Formula & Space group & Method & ΔH$_f$ [eV/atom] & experiment \\
\hline
fluorite-type copper dialuminide & Fm$\bar{3}$m & HSE06 & -0.17 & CuAl2 (θ, I4/mcm): formation enthalpy = -40.2 kJ/mol \\
CaPdAlGe & R3m & r2SCAN & -0.66 & - \\